Computed values

Within r2SCAN meta-GGA, orthorhombic Y2Ir2Ga(001) in Immm is found to have a work function of 2.59 eV.
Within r2SCAN meta-GGA, orthorhombic Zr2Ir2Zn(112) in Immm is found to have a surface energy of 1.70 J/m².